First-principles data

Ca2Ni3O8(110) slab in C2/m, 5.0 Å thick layer by HSEsol → ionisation energy 6.38 eV
MgCo5Ga4 in P4/mmm by GAM (remark: doubtful: it includes the strain energy of another functional's geometry) → enthalpy of formation -0.31 eV atom⁻¹
HfZr2TiS8 in P2 by rev-vdW-DF2 → V/N 21.4 Å³ per atom
NiPt(11-20) slab in P3m1, 5.3 Å thick layer by DFT-PBEsol → surface energy σ 2.41 J/m2